First-principles data

We ran r2SCAN+rVV10 on a cluster of 2 Co atoms on TiN(111) where the next N layer is replaced in full by F (adsorbed without reacting with the surface) (remark: this method missed its lab check; rests on an intact structure that is metastable against reacting with the surface; an idealized termination) and found that its energy of the heaped or upright form less the flat-lying form is -0.17 eV.